Simulation summary

With PBE0-D3(BJ)//ωB97X-D3(BJ), we obtain for gaseous Mo(tBu)Cl5 (name: (tert-butyl)pentachloromolybdenum) (remark: not checked against measurements; lacks the spin-orbit correction) an anion vertical detachment energy (the anion is rearranged) of 2.45 eV.